Simulation summary

| formula | case | functional | remark | ⁷¹Ga C_Q [MHz] |
|---|---|---|---|---|
| a-InGaZnO4 | Ga atom (bonded to 4 O; 3.61 Å from the defect) at an O vacancy (charge 0; the missing O was bonded to 1 In, 1 Ga and 1 Zn; nearest metals In at 1.6 Å, Ga at 1.7 Å, Zn at 2.2 Å, Zn at 3.0 Å and Ga at 3.6 Å) | HSE06 on r2SCAN geometries | such values missed their lab check; a learned potential made the glass | -14.2 |